Calculated properties

We ran rMS-RPBEl on Zr incorporated on the Ta sublattice (Zr_Ta) in Hf2Ta2V3C7 in #166 (16.7% Zr) and found that its density of states within about 0.4 eV of the Fermi level is 0.393 states/eV per atom.

When Sc3Ag3InSe8 in R-3m is calculated with DFT (PBEsol), the density of states within about 0.4 eV of the Fermi level is 0.412 states/eV per atom.

When Ca3Pd9B2Ge in P-3 is calculated with HSE03, the density of states within about 0.4 eV of the Fermi level is 0.291 states/eV per atom.

When Hg substituting for Al (site 1 of 3) in MgLa2Zn3Al4 in C222 (1 in 12) is calculated with r²SCAN+SOC, the density of states within about 0.4 eV of the Fermi level is 0.330 states/eV per atom.

We ran HISS on a neutral vanadium-on-Si antisite (site 6 of 6) in V2Co3NiSi6 in #160 (36-atom cell) and found that its density of states within about 0.4 eV of the Fermi level is 0.291 states/eV per atom.

We ran r2SCAN meta-GGA on a neutral Ge-on-Mo antisite (Ge_Mo) in Nb4MoGe3 in #15 (32-atom cell) and found that its density of states within about 0.4 eV of the Fermi level is 0.541 states/eV per atom.

We ran DFT (PBEsol) on Ti incorporated on the Zr sublattice (Ti_Zr) in Zr2MoGe2 in #127 (1 in 12) and found that its density of states within about 0.4 eV of the Fermi level is 0.397 states/eV per atom.

When TiCoGe in #157 is calculated with optB88-vdW, the density of states within about 0.4 eV of the Fermi level is 0.799 states/eV per atom, the spin polarisation near the Fermi level is 1.89 % and the largest spin moment on one atom is 0.088 μB.

When Zr incorporated on the Sc sublattice (Zr_Sc) (11-fold site) in ordered Sc2Te0.5Se0.5 in #11 (1 in 16) is calculated with HSE06 hybrid DFT, the density of states within about 0.4 eV of the Fermi level is 0.706 states/eV per atom.

We ran DFT (PBEsol) on PtBiSe in Pmn21 (remark: doubtful: the average over energy may be far from the value at the Fermi level itself, and can even change the other way) and found that its density of states within about 0.4 eV of the Fermi level is 0.452 states/eV per atom.

When Cu incorporated on the Ni sublattice (Cu_Ni) (site 3 of 3) in Pt4PdNi3Ge8 in #8 (1 in 6) is calculated with r2SCAN meta-GGA, the density of states within about 0.4 eV of the Fermi level is 0.295 states/eV per atom.

We ran DFT (PBEsol) on Cl substituting for F in Rb2NbF6 in P-3m1 (1 in 18) and found that its density of states within about 0.4 eV of the Fermi level is 0.886 states/eV per atom.

We ran HSEsol on PuCo2Si2 in Fmmm and found that its density of states within about 0.4 eV of the Fermi level is 0.272 states/eV per atom and its largest spin moment on one atom is 4.698 μB.

When Al substituting for V in B2 VRu in Pm-3m (1 in 16) is calculated with HSEsol (remark: doubtful), the density of states within about 0.4 eV of the Fermi level is 0.896 states/eV per atom.

We ran HSEsol on Pd incorporated on the Hf sublattice (Pd_Hf) in dihafnium sulfide (Hf2S) in #194 (6.25% Pd) and found that its density of states within about 0.4 eV of the Fermi level is 0.325 states/eV per atom.

When the neutral Ru vacancy (V_Ru) in ZrRuAl in #63 (36-atom cell) is calculated with r²SCAN+D3(BJ)-ATM, the density of states within about 0.4 eV of the Fermi level is 0.577 states/eV per atom.

When Pb incorporated on the In sublattice (Pb_In) (4-fold site) in SrPt2In2 in #2 (1 in 12) is calculated with HISS, the density of states within about 0.4 eV of the Fermi level is 0.375 states/eV per atom.

We ran DFT-LDA on Hg incorporated on the In sublattice (Hg_In) (10-fold site) in Zn2In3 in #194 (1 in 18) and found that its density of states within about 0.4 eV of the Fermi level is 0.373 states/eV per atom.

We ran r2SCAN meta-GGA on Cu incorporated on the Co sublattice (Cu_Co) in CoNi3Al4 in #12 (1 in 4) and found that its density of states within about 0.4 eV of the Fermi level is 0.381 states/eV per atom, its spin polarisation near the Fermi level is -11.47 %, its net spin moment of the cell is 3.872 μB and its largest spin moment on one atom is 1.155 μB.

When a neutral Se-on-Ag antisite (Se_Ag) in AgSbSe3 in #12 (30-atom cell) is calculated with vdW-DF2, the density of states within about 0.4 eV of the Fermi level is 0.442 states/eV per atom.

When Si incorporated on the C sublattice (Si_C) (next to 6 V) in Ta2Nb2V3C7 in #166 (14.3% Si) is calculated with rev-vdW-DF2, the density of states within about 0.4 eV of the Fermi level is 0.570 states/eV per atom.

When Ir2W2PO9 in #8 (far pair) is calculated with DFT (PBEsol), the density of states within about 0.4 eV of the Fermi level is 0.343 states/eV per atom and the interaction energy of the pair (negative for attraction) is 0.797 eV.

We ran r2SCAN meta-GGA on the neutral As vacancy (V_As) (site 2 of 2) in ordered La4As2.5P0.5 in #82 (28-atom cell) and found that its density of states within about 0.4 eV of the Fermi level is 0.890 states/eV per atom.

We ran DFT (PBEsol) on the neutral Si vacancy (V_Si) (site 2 of 3) in Ca2TiPt3Si4 in #115 (40-atom cell) and found that its density of states within about 0.4 eV of the Fermi level is 0.515 states/eV per atom.

We ran DFT (PBEsol) on As substituting for Pb (9-fold site) in Th5Pb4 in P63/mcm (1 in 16) and found that its density of states within about 0.4 eV of the Fermi level is 0.866 states/eV per atom.

We ran r²SCAN+SOC on Ni5Sn7 in #107 and found that its density of states within about 0.4 eV of the Fermi level is 0.414 states/eV per atom.

We ran HSE12 on La incorporated on the Y sublattice (La_Y) (next to 2 Al, 10 Y and 1 Zn) in Y8ZnAl2 in #2 (1 in 24) and found that its density of states within about 0.4 eV of the Fermi level is 0.675 states/eV per atom.

We ran HSE06 hybrid DFT on Cu incorporated on the Ni sublattice (Cu_Ni) in ScNi2Al3 in #194 (1 in 16) and found that its density of states within about 0.4 eV of the Fermi level is 0.305 states/eV per atom.

When Ni2AuCu8 in #12 is calculated with HSE06 hybrid DFT, the density of states within about 0.4 eV of the Fermi level is 0.298 states/eV per atom.

When Tl2VF6 in Fm-3m is calculated with r²SCAN+rVV10 (remark: doubtful: the run may have ended in a false, metastable or unconverged electronic or spin state), the density of states within about 0.4 eV of the Fermi level is 0.461 states/eV per atom.

We ran r2SCAN meta-GGA on Mg3Y3PtCuZn in P3 and found that its density of states within about 0.4 eV of the Fermi level is 0.736 states/eV per atom.

We ran HSE06 hybrid DFT on a neutral Ca vacancy in CaAg2Si2 in I4/mmm (25-atom cell) and found that its density of states within about 0.4 eV of the Fermi level is 0.304 states/eV per atom.